First-principles data

r²SCAN+rVV10 run on adsorbed In 3-mer on O-modified Mo(110) (2×1 adlayer, θ = 1/2, threefold-coordinated sites), lowest flat-lying form finished: shortest In-In distance in the cluster = 3.04 Å, shortest interatomic distance to O in the surface = 2.47 Å, Q_Bader of the cluster = 1.03 e, Hirshfeld net spin population N↑ − N↓ of the cluster = 0.0 μB, cluster/support interaction energy with the isolated cluster kept at its adsorbed geometry (positive for attraction) = 5.74 eV